DFT results

Within HSE06, C substituting for N in Ca2IrInN [P4/mmm] (1 in 6) is found to have an electronic density of states near the Fermi level (within about 0.4 eV) of 0.349 states/eV per atom.
The neutral lanthanum vacancy (VLa) (next to 1 Ge, 2 S and 3 Te) in La8GeTe4S3 [R-3m, no. 166] (32-atom cell, from the pure elements) was studied in r2SCAN, where its E_f equals 2.86 eV.
a LaCo2AsN(100) slab [Cmcm, no. 63] (5.6 Å film) was studied in WC (remark: doubtful), where its electron work function equals 3.65 eV.
Within r2SCAN, Mg2Ge2Sb3As [C2] is found to have a volume of 29.6 A^3/atom.
a FeSi-type CrGe(001) slab (4.7 Å film) was studied in PBEsol, where its magnetic moment per atom equals 0.00 μB/atom.
Within HSE06, the (010) surface plane of niobium tungsten palladium silicide (NbWPd2Si2) [P21/m, no. 11] (5.5 Å film) (remark: doubtful: it includes the strain energy of another functional's geometry) is found to have an E_surf of 2.40 J/m2.
Within rMS-RPBEl, the neutral selenium vacancy (VSe) (site 5 of 5) in NbW3S3Se5 [Cm, no. 8] (24-atom cell) is found to have an electronic density of states near the Fermi level (within about 0.4 eV) of 0.192 states/eV per atom.
Within PET-OMat-S (machine-learned potential), the neutral yttrium vacancy (VY) (site 3 of 3) in intermetallic Y5PdCu4 [P4/mmm, no. 123] (40-atom cell, from the pure elements) is found to have an E_f of 2.05 eV.
Within HSE06, intermetallic CaCu9Cd2 [P4/mbm, no. 127] is found to have an electronic density of states near the Fermi level (within about 0.4 eV) of 0.276 states/eV per atom.
NiSe5SF2 [P1, no. 1] was studied in r2SCAN+rVV10, where its hole effective mass (harmonic mean over directions) equals 0.738 m_e.
an intermetallic Mn2Pt5Zn(100) slab [Pbam, no. 55] (8.1 Å film) was studied in PBEsol, where its magnetic moment per atom equals 1.09 μB/atom.
Within vdW-DF2, the neutral gallium vacancy (VGa) in hafnium gallium nitride (Hf4GaN2) [P21/m, no. 11] (28-atom cell, from the pure elements) (remark: doubtful: it includes the strain energy of another functional's geometry) is found to have an E_f of 0.75 eV.